At the HSE06 level, Al₄Pt₂MoTa [Pmmm, no. 47] shows a density of states within about 0.2 eV of the Fermi level of 0.326 states/eV per atom.